Computed values

At the r2SCAN+rVV10 level, monoclinic RbSnS4 [#14] shows a static relative permittivity ε_r screening a point charge of 9.2.
At the r²SCAN level, cubic ordered In0.25Al0.75As [#215] shows a static relative permittivity ε_r screening a point charge of 11.2.
At the r2SCAN+rVV10 level, orthorhombic SiSeS [#46] shows a static relative permittivity ε_r screening a point charge of 5.2.